Task: estimate the r2SCAN meta-GGA result for substitutional gallium (Ga_Hf) near the interface in an amorphous HfO2-on-InGaZn4O7 stack, both layers amorphous (1.0 Å into the amorphous HfO2 from interface 1, at a site bonded to 7 O) (remark: one site in one model; a metastable level in HSE06; the glass itself may hold the carrier; includes a wider rearrangement of the stack; involves a charge at which the stack's own anions bond to each other; not converged with the cell's size; the same calculation in HSE06 missed its lab check).
Answer: +1/0 trap level above the valence band edge of amorphous InGaZn4O7 1.22 eV